Calculated properties

Calculations on AgGe<sub>2</sub>Hf (P4/nmm) with PET-MAD-S 1.6 (machine-learned potential) yield an elastic constant C44 of 49.66 GPa, a Poisson's ratio (Hill average) of 0.294, a longitudinal speed of sound in a polycrystal of 4.335 km/s, a transverse speed of sound in a polycrystal of 2.343 km/s and an elastic Debye temperature of 299.3 K.

With PET-OMAD-S (machine-learned potential), we obtain for GePt<sub>2</sub>SiTi<sub>2</sub> (R3m) an elastic constant C44 of 56.16 GPa and a Poisson's ratio (Hill average) of 0.329.

Calculations on FeCoNi3 (P3m1) with PET-OMat-S (machine-learned potential) yield an elastic constant C44 of 58.70 GPa and a Poisson's ratio (Hill average) of 0.295.

With PET-OMAD-S+D3(BJ) (machine-learned potential), we obtain for BaGaAlS4 (P4/nbm) an elastic constant C44 of 16.67 GPa, a Poisson's ratio (Hill average) of 0.278, a longitudinal speed of sound in a polycrystal of 4.168 km/s, a transverse speed of sound in a polycrystal of 2.312 km/s and an elastic Debye temperature of 266.5 K.

Calculations on Hg<sub>2</sub>MgSe<sub>4</sub>Zn (I-42m) with PBEsol yield an elastic constant C44 of 24.47 GPa, a highest zone-centre vibration of the computed cell of 273.7 cm⁻¹, an energy of mixing from Hg3ZnSe4 and Mg3ZnSe4 in the I-42m structure of 6.144 meV/atom, a Poisson's ratio (Hill average) of 0.358, a longitudinal speed of sound in a polycrystal of 3.459 km/s and a transverse speed of sound in a polycrystal of 1.627 km/s.

Calculations on CoNi<sub>3</sub> (R-3m) with EAM (force field) yield an elastic constant C44 of 68.76 GPa, a Poisson's ratio (Hill average) of 0.307, a longitudinal speed of sound in a polycrystal of 5.663 km/s, a transverse speed of sound in a polycrystal of 2.990 km/s and an elastic Debye temperature of 448.0 K.

With SevenNet-0 (machine-learned potential), we obtain for Al<sub>4</sub>Cu<sub>2</sub>Fe (R-3m) an elastic constant C44 of 31.36 GPa, a Poisson's ratio (Hill average) of 0.369, a longitudinal speed of sound in a polycrystal of 5.932 km/s, a transverse speed of sound in a polycrystal of 2.701 km/s and an elastic Debye temperature of 377.5 K.

With EAM (force field), we obtain for MoTa<sub>3</sub>W<sub>4</sub> (P4/mmm) an elastic constant C44 of 123.4 GPa, a Poisson's ratio (Hill average) of 0.307, a longitudinal speed of sound in a polycrystal of 4.827 km/s, a transverse speed of sound in a polycrystal of 2.546 km/s and an elastic Debye temperature of 332.7 K.

Calculations on ordered SrMg<sub>0.5</sub>Zn<sub>0.5</sub> (Fm-3m) with PBEsol yield an elastic constant C44 of 19.71 GPa, a Poisson's ratio (Hill average) of 0.242, a longitudinal speed of sound in a polycrystal of 3.490 km/s, a transverse speed of sound in a polycrystal of 2.035 km/s and an elastic Debye temperature of 212.9 K.

With PET-OMat-S (machine-learned potential), we obtain for ordered Mg<sub>2</sub>In<sub>2.5</sub>Ga<sub>0.5</sub> (P4/mmm) an elastic constant C44 of 2.36 GPa, a Poisson's ratio (Hill average) of 0.439, a longitudinal speed of sound in a polycrystal of 2.905 km/s, a transverse speed of sound in a polycrystal of 0.955 km/s and an elastic Debye temperature of 113.0 K.

Calculations on FeNi<sub>2</sub>Pt (I4/mmm) with PET-OMat-S (machine-learned potential) yield an elastic constant C44 of 145.1 GPa, a Poisson's ratio (Hill average) of 0.261, a longitudinal speed of sound in a polycrystal of 4.952 km/s, a transverse speed of sound in a polycrystal of 2.818 km/s and an elastic Debye temperature of 408.2 K.

With PET-OMat-S (machine-learned potential), we obtain for N<sub>7</sub>Ti<sub>6</sub>Zr (I4/mmm) an elastic constant C44 of 126.0 GPa and a Poisson's ratio (Hill average) of 0.263.

With PET-OMAD-S (machine-learned potential), we obtain for CaCuGaPd (R3m) an elastic constant C44 of 15.48 GPa, a Poisson's ratio (Hill average) of 0.294, a longitudinal speed of sound in a polycrystal of 3.767 km/s, a transverse speed of sound in a polycrystal of 2.033 km/s and an elastic Debye temperature of 252.5 K.

Calculations on Cs3Rb2AuBi2 (R-3m) with HSE06 yield an elastic constant C44 of 3.26 GPa, a Poisson's ratio (Hill average) of 0.302, a longitudinal speed of sound in a polycrystal of 1.963 km/s, a transverse speed of sound in a polycrystal of 1.045 km/s and an elastic Debye temperature of 96.87 K.

Calculations on MgTaGe (P4/nmm) with PET-OMat-S (machine-learned potential) yield an elastic constant C44 of 50.41 GPa and a Poisson's ratio (Hill average) of 0.353.

Calculations on Br<sub>6</sub>CdMn<sub>2</sub> (P-31m) with rVV10 yield an elastic constant C44 of 6.36 GPa, a largest spin moment on one atom of 4.522 μB and a Poisson's ratio (Hill average) of 0.306.

Calculations on Cu<sub>4</sub>Pd<sub>5</sub>W (P4/mmm) with EAM (force field) (remark: doubtful: it relaxed to a cell whose proportions differ from the given one's by over 8%) yield an elastic constant C44 of 70.12 GPa, a Poisson's ratio (Hill average) of 0.378, a longitudinal speed of sound in a polycrystal of 4.263 km/s, a transverse speed of sound in a polycrystal of 1.888 km/s and an elastic Debye temperature of 262.4 K.

With MACE-MPA-0 (machine-learned potential), we obtain for Cu<sub>4</sub>Ni<sub>4</sub>Pd (I4/mmm) an elastic constant C44 of 103.7 GPa, a Poisson's ratio (Hill average) of 0.318, a longitudinal speed of sound in a polycrystal of 5.183 km/s, a transverse speed of sound in a polycrystal of 2.677 km/s and an elastic Debye temperature of 390.3 K.

With MACE-MPA-0 (machine-learned potential), we obtain for AlBaSi<sub>2</sub>Zn (I-4m2) (remark: doubtful: it relaxed to a cell whose proportions differ from the given one's by over 8%) an elastic constant C44 of 40.43 GPa, a Poisson's ratio (Hill average) of 0.262, a longitudinal speed of sound in a polycrystal of 4.451 km/s, a transverse speed of sound in a polycrystal of 2.530 km/s and an elastic Debye temperature of 300.0 K.

Calculations on MgTiZn<sub>2</sub> (Fm-3m) with PBEsol yield an elastic constant C44 of 81.16 GPa, a Poisson's ratio (Hill average) of 0.257, a longitudinal speed of sound in a polycrystal of 5.470 km/s, a transverse speed of sound in a polycrystal of 3.129 km/s and an elastic Debye temperature of 414.1 K.

With PET-OMat-S (machine-learned potential), we obtain for AgAu<sub>2</sub>Zn (P4/mmm) an elastic constant C44 of 40.25 GPa, a Poisson's ratio (Hill average) of 0.404, a longitudinal speed of sound in a polycrystal of 3.195 km/s, a transverse speed of sound in a polycrystal of 1.284 km/s and an elastic Debye temperature of 168.3 K.

Calculations on CdPb<sub>3</sub>S<sub>5</sub>Sn (R3m) with MACE-MPA-0 (machine-learned potential) yield an elastic constant C44 of 28.77 GPa, a Poisson's ratio (Hill average) of 0.335, a longitudinal speed of sound in a polycrystal of 3.487 km/s, a transverse speed of sound in a polycrystal of 1.738 km/s and an elastic Debye temperature of 197.8 K.

With EAM (force field), we obtain for Cu<sub>4</sub>Mg<sub>3</sub>Zr (R-3m) an elastic constant C44 of 25.10 GPa, a Poisson's ratio (Hill average) of 0.367, a longitudinal speed of sound in a polycrystal of 4.838 km/s, a transverse speed of sound in a polycrystal of 2.216 km/s and an elastic Debye temperature of 288.7 K.

Calculations on Cs<sub>4</sub>O<sub>4</sub>Rh (I4/m) with MACE-MPA-0 (machine-learned potential) (remark: not the ground state) yield an elastic constant C44 of 3.40 GPa, a Poisson's ratio (Hill average) of 0.361, a longitudinal speed of sound in a polycrystal of 2.618 km/s, a transverse speed of sound in a polycrystal of 1.221 km/s and an elastic Debye temperature of 138.8 K.